First-principles data

- Mg3ZnO4 in No. 221, point defect Ga_Mg, 1-in-12 replacement: r²SCAN a 4.251 angstrom, average distance from the dopant site to its 6 nearest neighbors 2.128 angstrom, per-atom volume change ΔV/V_0 2.021 %
- Ge4Si3C in No. 160: GGA-PBEsol a 3.776 angstrom, lattice parameter c 37.05 angstrom
- HfAlN in No. 31, point defect C_N, 12.5% C-doped: GGA-PBEsol a 3.077 angstrom, lattice constant b 5.072 angstrom, lattice parameter c 4.999 angstrom, average distance from the dopant site to its 3 nearest neighbors 1.998 angstrom, per-atom volume change ΔV/V_0 -0.033 %
- ScInAl2N4 in No. 160, point defect C_N (next to 3 Al and 3 In), 1-in-16 replacement: GGA-PBE a 3.087 angstrom, lattice parameter c 30.43 angstrom, average distance from the dopant site to its 6 nearest neighbors 2.217 angstrom, per-atom volume change ΔV/V_0 0.837 %